Calculations on YSc2Zr3N6 (C2/m) with r2SCAN yield an average Bader volume of Y of 12.2 Å^3, an average Bader volume of Sc of 9.2 Å^3, an average Bader volume of Zr of 11.3 Å^3 and an average Bader volume of N of 13.7 Å^3.

With HSE06, we obtain for Cs2CdZnCl6 (Fm-3m, No. 225) a theoretical minimum direct band gap of 3.13 eV and a theoretical band-gap energy (incl. SOC) of 3.12 eV.

Calculations on langasite-type La3Zn3SbSi2O14 with r2SCAN yield an electric field gradient Vzz at La of -12.4 ×10²¹ V/m², a lanthanum electric field gradient (EFG) asymmetry parameter of 0.66, a magnitude of CQ(La) of 61.9 MHz, a highest nuclear quadrupole resonance frequency of lanthanum of 12.6 MHz, an electric field gradient Vzz at Zn of -7.10 ×10²¹ V/m² and a zinc electric field gradient (EFG) asymmetry parameter of 0.15.

With r2SCAN, we obtain for KRuO3 (R-3) a splitting between the top valence band and the next same-spin band of 0.66 eV.

With r²SCAN+rVV10, we obtain for C17H13ClCuN2O6 (P-1) an average Bader volume of N of 12.0 Å^3, an average Bader volume of H of 6.1 Å^3, an average Bader volume of Cu of 10.0 Å^3, an average Bader volume of C of 10.4 Å^3, an average Bader volume of O of 16.0 Å^3 and an average Bader volume of Cl of 5.4 Å^3.

With r²SCAN+U, we obtain for Zn2VO4 (P4122, No. 91) an electric field gradient Vzz at V of -10.0 ×10²¹ V/m², a vanadium electric field gradient (EFG) asymmetry parameter of 0.75, a magnitude of CQ(V) of 12.6 MHz and a highest nuclear quadrupole resonance frequency of vanadium of 2.53 MHz.

With r2SCAN, we obtain for Heusler LuPd2In an average net Bader charge per Lu atom of 1.69 e, an average net Bader charge per Pd atom of -0.98 e and an average net Bader charge per In atom of 0.27 e.

With r²SCAN+rVV10, we obtain for Rb3Cu3P2 (R-3m, No. 166) a density of states effective mass for electrons of 0.98 m₀, a conduction band effective density of states Nc at 300 K of 2.4e+19 cm^-3, an E_CB2 − E_CB1 of 1.06 eV, a hole effective mass of 1.4 m₀, a hole DOS mass mdh of 3.5 m₀ and an effective density of states in the valence band at 300 K of 1.6e+20 cm^-3.

Calculations on C10H14ClNO3 (P21, No. 4) with r²SCAN+rVV10 shifted to the HSE06 gap yield an index of refraction at 589 nm along a principal axis tilted 47° from a of 1.61, a refractive index along the b axis at 589 nm of 1.73 and a refractive index n for 589 nm light polarised at 26° to the c axis of 1.78.

Calculations on Y10FeAl3 (P63/mmc) with r2SCAN yield an Y 4d contribution to N(EF) in states per eV per Y atom of 0.75, a Fe 3d contribution to N(EF) in states per eV per Fe atom of 0.46 and an Al 3p contribution to N(EF) in states per eV per Al atom of 0.36.

Calculations on CeCo2Ge2 (I4/mmm, No. 139) with r2SCAN yield a plasma frequency ωp of 3.60 eV, a square root of the mean-square Fermi velocity of 3.26 ×10⁵ m/s, a ρλ of 15.4 ×10⁻¹⁶ Ω m², a min. plasma freq. of 3.41 eV, a maximum plasma frequency of 3.95 eV and a resistivity–mean free path product along the best axis of 14.3 ×10⁻¹⁶ Ω m².

With r2SCAN, we obtain for Sr2CaSn5 (Cmcm) a R at λ = 450 nm of 57 %, a R at λ = 550 nm of 60 %, a R at λ = 633 nm of 56 % and a R at λ = 650 nm of 56 %.

Calculations on C8H28Cl8N4O2Sn (P-1, No. 2) with r²SCAN+rVV10 yield an energy above hull (E_hull) of 93 meV per atom, a cohesive energy of 3.80 eV per atom, a density of 1.98 g/cm^3 and a spin-orbit-corrected formation energy per atom of -0.550 eV per atom.

Calculations on RhAu2Zn5 (I4/mmm) with r2SCAN yield a n(Rh 4d) per atom summed over filled states of 8.9, a centroid of the occupied Rh 4d PDOS (EF = 0) of -2.54 eV, a n(Au 5d) per atom summed over filled states of 9.8, a centroid of the occupied Au 5d PDOS (EF = 0) of -5.22 eV, a n(Zn 3d) per atom summed over filled states of 10 and a centroid of the occupied Zn 3d PDOS (EF = 0) of -7.82 eV.

With r²SCAN+rVV10, we obtain for Ti2SeS3 (R-3m, No. 166) a ΔEf of -1.5 eV per atom.

Calculations on Ba2Pd4BiAs3 (P-4m2, No. 115) with r2SCAN yield an average volume per atom of 22 Å^3/atom.